Computed values

Formula  Case  Functional  Nearest surface Rh distance from adsorbate H [angstrom]
hydrogen adatom on hydrogen-precovered rhodium (111) (5.1 × 10¹⁴ preadsorbed atoms/cm²)  slab cell with a surface area of 1.57 nm²  rev-vdW-DF2  1.84